Calculated properties

BaMnMo2O8 (R-3) by r²SCAN+U -> nearest neighbours (Mo–O) 1.76 Å, nearest neighbours (Mn–O) 2.16 Å, nearest neighbours (Ba–O) 3.03 Å